Simulation summary

| crystal | symmetry | theory | volume [Å³/atom] |
|---|---|---|---|
| IrBr2Cl6 | C2/c, #15 | r2SCAN+rVV10 | 26.4 |
| Zr4InSe8 | R-3m, #166 | r2SCAN+rVV10 | 27.6 |
| Ag2RhCa3 | Cmmm, #65 | r2SCAN | 23.1 |
| AgSO4 | P-1, #2 | r2SCAN | 13.7 |
| ScZrMoO6 | P42nm | r2SCAN+U | 12.0 |
| C17H15CdNO6 | C2/c, #15 | r2SCAN+rVV10 | 9.4 |
| Fe2CoPt9 | P4/mmm | r2SCAN | 14.6 |
| Ba2GeSe2S2 | P21/m, #11 | r2SCAN+rVV10 | 28.8 |
| RhNiO2 | R-3m, #166 | r2SCAN+U | 10.7 |
| TiCr2K2S6 | C2/m, #12 | r2SCAN | 21.8 |
| ScPd7Au4 | P-1 | r2SCAN | 16.0 |
| Ga2InRbCl8 | P-3, #147 | r2SCAN+rVV10 | 30.4 |